Computed values

Q: What does r²SCAN give for the Nb vacancy on Al-terminated D022 Al3Nb(110) (ideal bulk truncation, energetically most favorable termination) (remark: not checked against measurements; a lower path may exist; may include the magnetism of the slab's underside; uses lower magnetic states in which it wasn't relaxed)?
A: The modulus of the imaginary normal-mode frequency at the saddle-point configuration, jump along [-110] is 2.1 THz.

Q: What does r²SCAN give for the Pd adatom on a Fe2P-type Pd2Si(11-20) surface whose outermost layer is palladium (ideal bulk truncation, energetically most favorable termination) (remark: not checked against measurements; this ideal face wouldn't be stable in equilibrium; the crystal distorts easily, so it may depend on the cell)?
A: The modulus of the imaginary normal-mode frequency at the saddle-point configuration, jump along [001] is 1.3 THz.

Task: estimate the r²SCAN result for the Hf vacancy on Al-terminated D022 Al3Hf(112) (topmost atoms moved to the most favorable positions found, as-cut periodicity retained) (remark: not checked against measurements; may not be converged with the cell's size).
Answer: modulus of the imaginary normal-mode frequency at the saddle-point configuration, jump along [11-1] 1.5 THz